isolated neutral Cu–Ge diatomic system, Ge → Cu (at rest), vs. E_lab, classical scattering on the repulsive part of V(r), lowest state found; scalar-relativistic r²SCAN (remark: not checked against measurements); cross-section for nuclear stopping at an energy of 214 eV: 379 eV Å²; cross-section for nuclear stopping at an energy of 643 eV: 734 eV Å²; cross-section for nuclear stopping at an energy of 2143 eV: 1330 eV Å²; cross-section for nuclear stopping at an energy of 6429 eV: 2020 eV Å²